K2NbBr2I4 in C2/m
functional: DFT (r2SCAN)
average bond length from K to its 10 closest atoms: 3.810 angstrom